We ran r²SCAN on Si1 Ta3 (Pm-3n) (on the lattice of V3Si) and found that its density of states within about 0.2 eV of the Fermi energy is 0.669 states/eV per atom.
We ran GFN1-xTB (tight binding) on 10H-SiC (P3m1) (+2% uniaxial strain along [1-100]) and found that its effective mass of electrons is 0.61 m₀. Experimentally, unstrained SiC (phase not stated) has an electron mass of 0.6 m_e.
When BaMn9Sn4 (I4/mcm) is calculated with GGA-PBE, the mean atomic volume is 17.7 Å^3/atom.
When GaAl4As5 (R3m) (+2.4% uniaxial strain along [0001], other dimensions held) is calculated with GFN1-xTB (tight binding), the E_strained − E_unstrained is 4.426 meV per atom and the uniaxial stress σ (positive in tension) is 2.614 GPa.